First-principles data

Crystal  Case  Theory  Remark  ¹⁷O quadrupolar coupling constant C_Q [MHz]
amorphous oxide with a metal composition of In:Ga:Zn = 3:1:2  O atom (bonded to 2 In and 2 Zn; to 2 In and 1 Zn without the defect; 3.80 Å from the defect) at an O vacancy (charge 0; the missing O was bonded to 2 In, 1 Ga and 1 Zn; nearest metals In at 1.7 Å, Ga at 1.8 Å, In at 2.7 Å, Zn at 2.7 Å and Ga at 3.6 Å)  LAK on r2SCAN geometries  such values missed their lab check; a learned potential made the glass  -3.07